crystal; space group; case; theory; remark; result; experiment
Hg4Zn3BeSe8; P-4; -; G0W0 with spin-orbit coupling; -; calculated band gap 1.24 eV; -
CuNbO3; No. 2; -; r²SCAN; -; "Debye mean of the sound speeds 2.34 km/s; highest sound speed in any direction 7.26 km/s; lowest sound speed in any direction 1.23 km/s; acoustic impedance of a polycrystal 22.5 MRayl; least lattice thermal conductivity at 300 K by Cahill's model 0.80 W/(m K)"; -
CaNi2O4; No. 70; -; HSE; the magnetic order is undecided; "largest atomic moment 0.89 μB; magnetisation 0.31 T; lead of parallel spins over the best other order 0.0 meV per magnetic atom"; -
Be2SnSiAs4; Pc; -; r2SCAN+rVV10; -; volume 20.4 Å³/atom; -
NaTi2(AsO4)3; No. 167; -; r²SCAN; -; electronic permittivity by r2SCAN 3.66; -
Ni2Ge; No. 129; -; r²SCAN; -; energy of formation -0.24 eV/atom; Ni2Ge (Pnma): formation enthalpy = -110.1 kJ/mol
HfW8; No. 139; Cu as a dilute alloying solute; r²SCAN; -; "heat of solution of Cu 1.72 eV; heat of solution of Cu at saturation 1.79 eV; change of volume by one atom of Cu -2.2 Å³; excess of the heat at saturation over that from the element 0.07 eV"; -
Lu2MgHfN4; I4/mmm; -; an optimally tuned hybrid (PBE-based); -; "tuned share of exact exchange at short range 17.6 %; spread of the Wannier function that it's tuned on 1.92 Å²"; -